Computed values

## Ca2Mg3Ga (R-3m)
HSE03+SOC results
density of states within about 0.4 eV of the Fermi energy: 0.541 states/eV per atom

## V7Ge (I4/mmm, No. 139)
PBEsol results
density of states within about 0.4 eV of the Fermi energy: 1.244 states/eV per atom

## Pt2CuAl3 (P-4m2, No. 115), neutral aluminum vacancy (next to 4 Pt), periodic cell with 24 atoms
HSE12 results
density of states within about 0.4 eV of the Fermi energy: 0.309 states/eV per atom

## Ag6NiF8 (R-3, No. 148)
OFR2 results
density of states within about 0.4 eV of the Fermi energy: 0.375 states/eV per atom
DOS spin polarization near EF: -33.67 %
largest on-site spin moment: 1.660 Bohr magnetons

## Ba3SrAs (R-3m, No. 166), lanthanum substituting for barium, 1-in-21 replacement
r2SCAN+SOC results
density of states within about 0.4 eV of the Fermi energy: 1.052 states/eV per atom

## Hf2IrAl3 (P6_3/mmc, No. 194), neutral aluminum vacancy, periodic cell with 36 atoms
r2SCAN-L results
density of states within about 0.4 eV of the Fermi energy: 0.793 states/eV per atom

## TaFePt2 (I4/mmm, No. 139)
r2SCAN results
density of states within about 0.4 eV of the Fermi energy: 0.469 states/eV per atom
DOS spin polarization near EF: -46.84 %
largest on-site spin moment: 2.904 Bohr magnetons

## NbMoSeTe3 (P3m1, No. 156)
OFR2 results
density of states within about 0.4 eV of the Fermi energy: 0.556 states/eV per atom
largest on-site spin moment: 0.001 Bohr magnetons

## Pb6S5 (C2/m, No. 12)
r2SCAN results
density of states within about 0.4 eV of the Fermi energy: 0.150 states/eV per atom
shear modulus (VRH average): 19.31 GPa
Young's modulus (Voigt–Reuss–Hill average): 50.81 GPa
Poisson's ratio (Voigt–Reuss–Hill average): 0.316
polycrystalline longitudinal sound velocity: 3.066 km s⁻¹
transverse sound velocity vt of the polycrystalline aggregate: 1.592 km s⁻¹

## Y3Ag2Si4 (C2/m, No. 12), neutral silicon self-interstitial, periodic cell with 27 atoms
PBEsol results
density of states within about 0.4 eV of the Fermi energy: 0.343 states/eV per atom

## FeCoGaSi (F-43m, No. 216)
MS1 results
density of states within about 0.4 eV of the Fermi energy: 0.583 states/eV per atom

## CaHg2 (P6/mmm, No. 191), neutral mercury on the calcium site, periodic cell with 36 atoms
r2SCAN results
density of states within about 0.4 eV of the Fermi energy: 0.452 states/eV per atom